MS1 gives LaMo11Ir4 (space group P1) (far pair) (remark: doubtful: it includes the strain energy of another functional's geometry) an interaction energy of the pair (negative for attraction) of -0.633 eV.
hybrid DFT (HSE06) predicts that the In2N3Sc(010) surface (space group #71) (11.6 Å thick film) has a calculated smallest direct gap of 1.600 eV.
PET-MAD-S 1.6+D3(BJ) (machine-learned potential) predicts that HgI2Pb2S2 (space group #12) has a lowest optical phonon at the zone centre (negative if imaginary) of 29.17 cm⁻¹.
DFT (r2SCAN) predicts that Ba2FeLaO6 (space group #225) (remark: not the ground state) has a volume of 15 Å³/atom.
PET-OMat-S (machine-learned potential) predicts that an Ag-on-Pb substitution (site 4 of 4) in Pb4S3Se2Sn (space group #44) (on 1 of 12 sublattice sites) has a substitution energy of 1.1 eV.
DFT-PBEsol gives the AlGaPSb(010) surface (space group #8) (4.1 Å thick film) a surface energy of 0.5 J/m2.
DFT (r2SCAN) predicts that a (001) film of ZrTiSi (about 7 Å thick (on the ordered crystal's own axes), with V for the outermost Zr) (remark: doubtful) has a work function of 3.9 eV.
optB88-vdW predicts that the AuSc4Se3(110) surface (space group #13) (9.8 Å thick film) has a density of states within about 0.2 eV of the Fermi level of 0.803 states/eV per atom.
DD-r2SCANH gives a neutral Cu vacancy defect in CuNaPRb (space group #11) (supercell of 32 atoms) a calculated widest gap near the Fermi level of 0.971 eV, a calculated gap between filled and empty levels of 0.296 eV, a net spin moment of the cell of 1 μB and a largest spin moment on one atom of 0.171 μB.
PBEsol+DMFT predicts that a Pd-on-Ag substitution (next to 5 Ag, 4 Sc and 1 Ti) in Ag4ScTi (space group #123) (on 1 of 16 sublattice sites) has a largest lasting moment of a d shell in the paramagnet of 0.664 μB and a largest instantaneous moment of a d shell of 1.793 μB.
rVV10 predicts that Mo3Se6Te2W (space group #8) has a calculated widest gap near the Fermi level of 0.662 eV and a calculated gap between filled and empty levels of 0.662 eV.
hybrid DFT (HSE06) gives the Ni3Ru5(11-20) surface (space group #187) (6.6 Å thick film) a density of states within about 0.2 eV of the Fermi level of 0.951 states/eV per atom.